DFT (r2SCAN) run on Ba2CaRuS6 (space group I4/m) finished: theoretical density = 4.208 g/cm3, average nearest-neighbor distance = 2.538 angstrom, a-axis lattice constant = 6.400 angstrom, unit-cell parameter c = 11.72 angstrom, avg. 1NN shell distance (S site) = 2.336 angstrom
DFT (PBEsol) run on ZrPd2O6 (space group P-31m) finished: lowest optical-branch frequency at the BZ center (negative for an imaginary mode) = 194.6 1/cm
r2SCAN-L run on La2MnO4 (space group I4/mmm) finished: magnetic moment = 0.53 Bohr magnetons per atom
DFT (LDA) run on AlGa (space group Cmcm) (remark: doubtful) finished: N(E) within ~0.2 eV of E_F = 0.529 states/eV per atom, average Fermi velocity = 10.43 10⁵ m/s
DFT (r2SCAN) run on AgZn5 (space group Cmmm), +1.2% biaxial strain in the (001) plane finished: volume = 14.8 Å3/atom
DFT (PBEsol) run on Sc2In2Al3Sb7 (space group Cm) finished: N(E) within ~0.4 eV of E_F = 0.471 states/eV per atom
DFT (r2SCAN) run on TaNb2Mo8 (space group C2/m) finished: volume = 16.2 Å3/atom
MACE-MPA-0 (machine-learned potential) run on Ge3SeTe2 (space group Pmmn), +1% biaxial strain in the (100) plane finished: volume = 26.3 Å3/atom
DFT (PBEsol) run on Sb4N6Se (space group Pnnm) (remark: doubtful: it relaxed to a cell whose proportions differ from the given one's by over 8%) finished: directionally averaged hole effective mass (harmonic mean) = 1.689 m_0, shear modulus (VRH average) = 10.86 GPa, VRH-averaged elastic modulus E = 28.22 GPa, polycrystalline Poisson's ratio ν (Hill average) = 0.299, isotropic aggregate V_P = 2.821 km/s
DFT (r2SCAN) run on MoAlO2 (space group R-3m) finished: a-axis lattice constant = 2.787 angstrom, unit-cell parameter c = 19.61 angstrom, theoretical density = 5.850 g/cm3, average nearest-neighbor distance = 1.948 angstrom, shortest bond length from Al to its first coordination sphere = 1.892 angstrom, first-shell Al bond distance (max.) = 1.892 angstrom
DFT (PBEsol) run on NiTa2O6 (space group Cmmm) (remark: not the ground state) finished: enthalpy of formation = -2.38 eV atom⁻¹
DFT (PBEsol) run on CeAu2Si2 (space group I4/mmm) finished: magnetic moment = 0.12 Bohr magnetons per atom
MS-PBEl run on C2CdN2Se2 (space group C2/m), at 0.5 GPa finished: calculated E_g (direct) = 2.349 eV
hybrid DFT (HSE06) run on Cu2HgIn2S5 (space group Cm) finished: calculated E_g (direct) = 0.795 eV
DFT (r2SCAN) run on Sc2Co3Si (space group P6_3/mmc) finished: enthalpy of formation = -0.50 eV atom⁻¹
DFT (PBEsol) run on Fe2PdAl2B2 (space group Cmmm), -2.4% biaxial strain in the (001) plane finished: N(E) within ~0.2 eV of E_F = 0.428 states/eV per atom, spin polarization ratio near the Fermi energy = -0.01 %, maximum site-projected spin moment = 1.093 μ_B, average in-plane normal stress (+ tensile, − compressive) = -9.508 GPa